| Formula | Symmetry | Case | Method | Remark | Result |
|---|---|---|---|---|---|
| hydroxylated monoclinic ZrO2(-111), with 4.5 bridging OH per nm² | - | reaction O-H* + HfCl4 → O-HfCl3* + HCl at a full inhibitor layer of butanethiol (bound by BuSH + OH* → C4H9S* + H2O; 3.0 per nm²), 1.33 nm² cell, gas at 10 Pa | transition-state theory on rev-vdW-DF2//r²SCAN+rVV10 | not checked against measurements; from a constrained structure, not a true saddle; the products lie above the transition state; with estimated vibrations | Arrhenius activation energy at 250 °C, relative to the adsorbed state 1.11 eV; lg(k/s⁻¹) for the reaction starting from the adsorbed state, 250 °C 2.4; base-10 logarithm of the reactive sticking coefficient, 250 °C 0.0 |
| α-quartz SiO2 | P3_221, trigonal | Cu(Si) defect, charge +1, spin 2, about C2 symmetry, nucleus: Si with 4 O at 1.60 to 1.65 Å, 3.08 Å from the atom with the most spin, mean of 2 alike | HSE | a lower, rearranged state exists; the isotropic part lacks core polarization | ²⁹Si principal hyperfine coupling constant (smallest in magnitude) 3.31 MHz; middle principal silicon-29 HFC value by magnitude 4.41 MHz; largest-magnitude principal value of the ²⁹Si hyperfine tensor 4.81 MHz |
| (0001)-oriented β-Si3N4 with surface concentrations of 6.0 × 10¹⁴ NH2/cm² and 6.0 × 10¹⁴ NH/cm² | - | surface N atom (bonded to H and Si, and to Hf of the adsorbate; accepting an H bond from N, donating an H bond to N; 0.1 Å above the adsorbate-free surface's top heavy atom) beside the adsorbed product of the step N-H* + Hf(MeCp)2Me(OMe) → N-Hf(MeCp)2(OMe)* + CH4, θ = 0.67 nm⁻² | HSE06 ΔSCF on r²SCAN+rVV10 geometries | its lab check passed, but had no case like this; the product may have lower forms | EB(N 1s) (adsorbate-free surface E_vac = 0, calibrated to one experimental line) 400.38 eV; N 1s core-level shift with respect to the substrate line -0.06 eV |
| amorphous HfO2 film surface with an areal OH density of 6.7/nm² | - | reaction HfCp2Cl2 → Hf(C5H5)2Cl* + Cl* (HfCp2Cl2 = dichlorobis(cyclopentadienyl)hafnium), surface cell area 1.19 nm², p = 10 Pa | transition-state theory on rev-vdW-DF2//r²SCAN+rVV10 | this method missed its lab check on sticking probabilities; a lower path may exist; one patch of a glass that a learned potential made; the product can fall back, so it assumes a further step that takes 1 s | log10 of the net turnover frequency in s⁻¹ at 150 °C, neglecting competing reactions -2.8; log10 of the net turnover frequency in s⁻¹ at 250 °C, neglecting competing reactions -5.1; log10 of the net turnover frequency in s⁻¹ at 350 °C, neglecting competing reactions -6.7; log10 of the net turnover frequency in s⁻¹ at 450 °C, neglecting competing reactions -7.8 |
| 4H-SiC | - | W(i) defect, total spin moment of 0 μB in the +2 charge state and 1 μB in the +1 charge state | HSE | - | (+/2+) charge transition level above the VBM 1.21 eV; (+/2+) charge transition level below the CBM 1.93 eV |
| ordered InAs0.25P0.75 | P-43m, cubic | H(P) defect, ordered alloy | HSE | - | maximum stable charge state, q_max 2 e; lowest stable defect charge state 0.00 e |
| (2×1)-reconstructed Si(100) surface with each dimer atom capped by one Cl | - | C atom (in CH3; bonded to 3 H, and to Si of the surface) of reacted AlMe3 (split into C2H6AlCl (with Cl from the slab, with no bond to the surface) and CH3 (on Si)), θ = 0.85 nm⁻² | r²SCAN on r²SCAN+rVV10 geometries | other products may be lower | initial-state Bader charge of C (no core hole) -0.79 e; net Bader charge of the core-ionized carbon atom, core-hole charge included -1.47 e; screening electrons gained by the adsorbate with the core hole (Bader count, which overstates charge transfer) 0.31 |
| bare Ru(0001) | - | reaction RuO4 → RuO3* + O* at a full inhibitor layer of butylphosphonic acid (bound by BuPO3H2 → PC4H10O3* + ½ H2; 5.7 per nm²), less one molecule per cell,, 1.57 nm² cell | rev-vdW-DF2//r²SCAN+rVV10 | not checked against measurements; other bonds change too; the reference layer relaxed to a lower form | reaction energy from the separated reactants to the adsorbed products -3.95 eV |
| low-density amorphous structure of InGaZnO4 at 5.24 grams per cubic centimetre | - | Ga atom (neighbours O at 1.81, 1.91 and 1.92 Å; nearest metal Zn at 2.75 Å; 1.82 Å from the defect) with the most spin in its sphere at an O vacancy (charge +1; the missing O was bonded to 2 Ga and 1 Zn; nearest metals Ga at 1.8 Å, Ga at 1.8 Å, Zn at 2.1 Å, Zn at 2.9 Å and Zn at 3.6 Å) | r²SCAN | a learned potential made the glass; the structure isn't a minimum in HSE06; this form is never the stable one in HSE06 | local s spin magnetization inside the PAW sphere 0.129 electrons; p-electron spin moment of the atom within its PAW sphere 0.123 electrons; spin-up minus spin-down d occupation in the atom's PAW sphere 0.003 electrons |
| In-Ga-Zn oxide (amorphous, 1:1:4 metal atomic ratio) | - | Ga atom (bonded to 4 O at 1.81 to 1.96 Å), quenched structure 4, no defects | r²SCAN | such values missed their lab check; a learned potential made the glass | ⁷¹Ga C_Q -24.0 MHz; EFG asymmetry parameter η 0.57 |
| cleavage of hydrogen from surface-bound SiH2CH3, with SiHCH3 and H both staying adsorbed, on Mo3Si(110) terminated by silicon | - | - | rev-vdW-DF2 | not checked against measurements | ΔE_rxn (species adsorbed separately) 0.12 eV |
| Al3Zr | I4/mmm, tetragonal | V(Al) defect, Al3Zr-type structure | GGA-PBEsol | the same calculation in r2SCAN missed its lab check on diffusion in compounds | migration barrier in the basal plane 0.94 eV; Q⊥c (formation plus migration), stoichiometric crystal at 300 °C 2.56 eV; basal-plane migration barrier relative to the lowest metastable state on the path 0.84 eV; migration energy Em (∥ c) 1.14 eV; c-axis diffusion activation energy Q, E_f + Em, stoichiometric composition at 300 °C 2.76 eV |
| 1e⁻ reduction of aqueous [Fe(OH)2(H2O)4]⁺ | - | - | PBE0-D3(BJ)/SMD//B3LYP-D4 with 12 explicit outer waters | the method's mean absolute error on like measurements is 0.19 V | standard electrode potential vs SHE 0.27 V |
| the gas-phase dissociative ionization e⁻ + HfCp(OMe) → Hf(OMe) + Cp⁺ + 2 e⁻ | - | - | ωB97M-V//ωB97X-D3(BJ) | not checked against measurements; spin-contaminated | thermochemical threshold at 0 K 12.63 eV |
| W | Im-3m | Ga on W's site | r²SCAN + defect scattering theory | spin-orbit coupling would change it | specific residual resistivity (dilute limit) 9.40 μΩ cm per at.% |
| surface reaction CH3C(CH3)NC(CH3)(O)O_ads → CH3C(CH3)NC(CH3)O_ads + O_ads on single-crystal Cu(111) | - | - | harmonic transition-state theory on optB88-vdW//rev-vdW-DF2 | the same calculation in rev-vdW-DF2 missed its lab check on barriers | log10(k1/s⁻¹), forward step, T = 200 °C 10.4; log10(k1/s⁻¹), forward step, T = 300 °C 10.9; log10(k1/s⁻¹), forward step, T = 400 °C 11.3; log10 of the reverse rate constant in s⁻¹ at 300 °C, per site at unit coverages 11.1 |
| CF on unpassivated NiAl(110) | - | coverage 1.08 per nm², reacted: split into C (on Al and Ni) and F (on Al), 1 C-F bond opened | RPBE | the same calculation in r2SCAN+rVV10 missed its lab check; other products may be lower | reactive adsorption energy E_ads vs. gas-phase adsorbate (more negative = stronger binding) -4.92 eV |
| CH2NH surface species on a Mo5Si3(110) slab with silicon termination | - | - | rev-vdW-DF2 | - | zero-point energy change on adsorption (ΔZPE) 0.1 eV; net Bader charge of the adsorbate -1.04 e; adsorbate-induced work function change, one adsorbate per 1.01 nm² -0.38 eV; maximum harmonic vibrational wavenumber of the adsorbate 3353 cm^-1 |
| HfO2 on InGa3Zn2O8 (both amorphous) | - | O atom (bonded to 2 Ga at 1.79 to 2.01 Å and 1 In at 2.14 Å; 3.7 Å from the defect's centre; 2.4 Å into the amorphous InGa3Zn2O8 from the interface) at an O vacancy (charge 0; 4.1 Å into the amorphous InGa3Zn2O8 from the interface) in a stack | HSE06 ΔSCF | atoms' shifts narrowly missed their lab check; one small model of the interface; includes a wider rearrangement of the stack | O 1s chemical shift from the average binding energy in the bulk-like region of the amorphous InGa3Zn2O8 in the absence of the defect -0.92 eV |
| In-Ga-Zn oxide (amorphous, 3:1:2 metal atomic ratio) | - | O atom (bonded to 2 In and 1 Ga; 3.48 Å from the defect) at an O vacancy (charge 0; the missing O was bonded to 2 In and 2 Zn; nearest metals Zn at 1.7 Å, In at 2.0 Å, Zn at 2.3 Å, In at 2.5 Å and In at 3.2 Å) | LAK on r²SCAN geometries | such values missed their lab check; a learned potential made the glass; it may ionize in a larger cell | ¹⁷O NMR quadrupolar coupling parameter C_Q 5.08 MHz |
| a-Ga-Zn-O (cation ratio Ga:Zn = 1:1) | - | Ga atom (bonded to 4 O at 1.83 to 1.88 Å), quenched structure 2, no defects | LAK on r²SCAN geometries | such values missed their lab check; a learned potential made the glass | ⁷¹Ga C_Q 13.7 MHz |
| gaseous Ga(SiH3)3 | - | name: tris(silyl)gallium | ωB97M-V//ωB97X-D3(BJ) | - | Si 3p character of the orbital vacated on vertical ionization 54 %; Ga 4p character of the orbital vacated on vertical ionization 23 %; H 1s character of the orbital vacated on vertical ionization 14 %; vacated-MO fraction outside the free atoms' occupied AO shells (vertical ionization) 5 %; r.m.s. radius of the orbital that loses an electron on vertical ionisation 2.3 Å |
| gaseous B(CH2tBu)Cl2 | - | name: dichloro(neopentyl)borane | B2GP-PLYP-D3(BJ)//ωB97X-D3(BJ) | not checked against measurements | EA_adiab 0.11 eV; vertical detachment energy of the anion 1.16 eV |
| the gas-phase reaction [Sn(NMe2)2]2 → 2 Sn(NMe2)2 | - | - | ωB97M-V//PBE0-D3(BJ) | not checked against measurements | enthalpy of dissociation at 298 K 136.8 kJ mol⁻¹; Gibbs free energy of reaction at 298 K and 1 bar 75 kJ mol⁻¹; Gibbs free energy of reaction at 500 K and 1 bar 33 kJ mol⁻¹; Gibbs free energy of reaction at 700 K and 1 bar -9 kJ mol⁻¹ |
| step AlI(ad) + H(ad) → Al(ad) + HI(ad) on the Al termination of Al3Ta(110) | - | - | rev-vdW-DF2 | this method puts whole depositions too far uphill; the surface itself rearranges | ΔE_rxn (species adsorbed separately) 1.07 eV |
| bare RuAl(110) | - | Cl atom (bonded to Mo, and to Al and 2 Ru of the surface) of intact adsorbed MoO2Cl2, coverage 1.00 per nm² | RPBE ΔSCF on r²SCAN+rVV10 geometries | not checked against measurements; partly dissociated, with a bond stretched by over 18%; at best metastable, as a reacted form is lower | Cl 2p3/2 binding energy shift relative to Cl bonded to Mo in gas-phase MoO2Cl2 (work function of the adsorbate-free surface added) -2.64 eV |
| the reaction CH3Cl* → CH3* + Cl* on Si-terminated hexagonal MoSi2(10-11) | - | - | harmonic transition-state theory on RPBE//rev-vdW-DF2 | the reactant is unbound in this method, so this means little | log10(k1/s⁻¹), forward step, T = 200 °C -0.9; log10(k1/s⁻¹), forward step, T = 300 °C 1.2; log10(k1/s⁻¹), forward step, T = 400 °C 2.7 |
| gas-phase negative ion formation via e⁻ + TeO3 → TeO2⁻ + O | - | - | B2GP-PLYP-D3(BJ)//ωB97X-D3(BJ) | not checked against measurements | thermochemical threshold at 0 K -0.39 eV |
| the reaction PH* → H* + P* on Mo/N-terminated β-Mo2N(001) | - | - | harmonic transition-state theory on RPBE//rev-vdW-DF2 | the program warned about an electronic state; the saddle is mainly another motion than the bond's breaking | log10(k1/s⁻¹), forward step, T = 200 °C 10.0; log10(k1/s⁻¹), forward step, T = 300 °C 10.6; log10(k1/s⁻¹), forward step, T = 400 °C 10.9 |
| the gas-phase dissociative ionization e⁻ + WOCl3 → WCl3 + O⁺ + 2 e⁻ | - | - | B2GP-PLYP-D3(BJ)//ωB97X-D3(BJ) | not checked against measurements | thermochemical threshold at 0 K 20.92 eV |
| gaseous VO2Br⁻ | - | doublet, anion of: bromodioxovanadium | ωB97X-D3(BJ) | - | mode 1 harmonic frequency (6 modes sorted low to high) 114 cm^-1; mode 2 harmonic frequency (6 modes sorted low to high) 142 cm^-1; mode 3 harmonic frequency (6 modes sorted low to high) 216 cm^-1; mode 4 harmonic frequency (6 modes sorted low to high) 376 cm^-1; mode 5 harmonic frequency (6 modes sorted low to high) 988 cm^-1; mode 6 harmonic frequency (6 modes sorted low to high) 1021 cm^-1 |
| organosilicate glass (SiCOH) in porous form (methyl:Si = 2:3, cell formula Si27C18O45H54) | - | one N2 molecule | transition-state theory on r²SCAN+rVV10 | not checked against measurements; the glass is a bond-switching model; may be far too high, as there is hardly a barrier; uncertain by an order of magnitude or more; a real film may be far more permeable; in some cells a lower path may be missing, or the top is approximate, as no saddle converged, or what the saddle joins is unconfirmed | log10 permeability in mol/(m s Pa) at 25 °C (dilute-gas limit, median of 5 cells) -11.4; log10 permeability in mol/(m s Pa) at 200 °C (dilute-gas limit, median of 5 cells) -11.8; log10 permeability in mol/(m s Pa) at 400 °C (dilute-gas limit, median of 5 cells) -12.1 |